Computed values

Formula & System & Theory & Remark & Result \\
\hline
the reaction CH3CO* → CH2CO* + H* on Mo(110) & - & optB88-vdW//rev-vdW-DF2 & the same calculation in rev-vdW-DF2 missed its lab check & transition-state energy relative to the adsorbed reactant 0.48 eV \\
reaction RuCp2* → Ru(Cp)* + (Cp)* on Ru(10-15) & - & rev-vdW-DF2 & this method missed its lab check; DFT didn't follow the whole path & transition-state energy relative to the adsorbed reactant 0.09 eV; E$_{a}$,app (from the gas-phase reactant) -3.34 eV \\
surface decomposition of CoH(PF$_{3}$)$_{4}$* to Co(PF$_{3}$)$_{4}$* + H* on the Si termination of CoSi$_{2}$(111) & - & RPBE//rev-vdW-DF2 & the reactant is unbound in this method, so this means little & transition-state energy relative to the adsorbed reactant 1.32 eV \\
reaction Ni(Cp)* → Ni(cyclo[CCHCHCHCH])* + H* on Ni/Si-terminated NiSi(111) & - & r2SCAN+rVV10//rev-vdW-DF2 & the same calculation in rev-vdW-DF2 missed its lab check; a much lower path may exist & transition-state energy relative to the adsorbed reactant 1.61 eV \\
SiBr$_{2}$Cl* → SiBr$_{2}$* + Cl* on the Si-terminated C54-TiSi$_{2}$(111) surface & - & rev-vdW-DF2 & this method missed its lab check & transition-state energy relative to the adsorbed reactant 0.21 eV \\
elementary step IrF* → Ir* + F* on Ir(111) in the presence of 2.9 preadsorbed I* per nm² & lateral cell area: 1.03 nm² & RPBE//rev-vdW-DF2 & - & transition-state energy relative to the adsorbed reactant 1.36 eV; reverse barrier referenced to the products adsorbed separately 0.50 eV; ΔΔE_TS (covered − clean, each vs. gas phase) -0.01 eV \\
reaction Rh(acac)(cod)* → Rh(acac)* + cod* on Rh(211) & acac: acetylacetonate, cod: 1,5-cyclooctadiene & r2SCAN+rVV10//rev-vdW-DF2 & the same calculation in rev-vdW-DF2 missed its lab check; only an estimate, as no saddle converged; the slab's lower magnetic state isn't used & transition-state energy relative to the adsorbed reactant 1.32 eV; E$_{a}$,app (from the gas-phase reactant) -2.30 eV \\
the reaction SiBr2Cl2* → SiBrCl2* + Br* on Si-terminated hexagonal MoSi2(10-11) & - & rev-vdW-DF2 & this method missed its lab check; the surface itself rearranges & transition-state energy relative to the adsorbed reactant 0.60 eV; E$_{a}$,app (from the gas-phase reactant) 0.10 eV \\
H elimination from cyclo[CH$_{2}$CH$_{2}$CH$_{2}$CH$_{2}$CH$_{2}$]* to give cyclo[CH$_{2}$CH$_{2}$CH$_{2}$CH$_{2}$CH]* + H* on the Si-terminated (011) face of RhSi in the MnP structure (b < a < c) & - & r2SCAN+rVV10//rev-vdW-DF2 & the same calculation in rev-vdW-DF2 missed its lab check & transition-state energy relative to the adsorbed reactant 1.02 eV; E$_{a}$,app (from the gas-phase reactant) 0.46 eV \\
the reaction Mo((CH3)3CN)2(NH)* → Mo((CH3)3CN)2* + NH* on Mo/N-terminated β-Mo2N(001) & - & rev-vdW-DF2 & this method missed its lab check & transition-state energy relative to the adsorbed reactant 1.08 eV \\
the reaction Al(CH3CH(CH2)CH3)Br* → AlBr* + CH3CH(CH2)CH3* on Al/Sc-terminated Al3Sc(111) & - & r2SCAN+rVV10//rev-vdW-DF2 & the same calculation in rev-vdW-DF2 missed its lab check & transition-state energy relative to the adsorbed reactant 1.22 eV \\
the reaction CCN* → CN* + C* on Al/Ir-terminated IrAl(110) & - & optB88-vdW//rev-vdW-DF2 & the same calculation in rev-vdW-DF2 missed its lab check; the surface itself rearranges & transition-state energy relative to the adsorbed reactant 1.28 eV \\